Computed values

Crystal & Space group & Method & Remark & Result \\
\hline
Sc$_4$Ir$_2$Si & R-3m, no. 166 & PBEsol & - & softest optical mode frequency at q = 0 (negative if unstable) 76.32 cm-1 \\
La$_2$SbTe$_3$ & P4/nmm, no. 129 & LDA & doubtful & electronic density of states near the Fermi level (within about 0.4 eV) 0.255 states/eV per atom \\